DD-PBE0 on HSE06 geometries predicts that a pair made of a Ba-on-Hf substitution and a vacant O site in baddeleyite-type HfO₂ (charge -3, spin 1/2, on the O site with 3 Hf at a mean 2.08 Å, about C1 symmetry, nucleus: Hf with 7 O at 2.05 to 2.24 Å, 3.49 Å from the atom with the most spin) (remark: hardly checked against measurements for such a metal; the orbital term is left out, and may be large; the isotropic part lacks core polarization) has an isotropic ¹⁷⁷Hf hyperfine coupling a of 12.3 MHz and an axial ¹⁷⁷Hf hyperfine coupling b (A∥ = a + 2b) of 0.54 MHz.